{"compound": "RhGeTe₃", "space_group": "R-3", "system": "Te-site Br (BrTe)", "method": "hybrid DFT (HSE06)", "remark": "further charges may be stable", "transition level above valence band (+1/-1) [eV]": 0.37, "transition level below conduction band (+1/-1) [eV]": 0.22}
{"compound": "KNb₃O₈", "space_group": "Cmcm", "system": "K monovacancy (VK)", "method": "hybrid DFT (HSE06)", "transition level above valence band (0/-1) [eV]": 0.84, "transition level below conduction band (0/-1) [eV]": 3.28}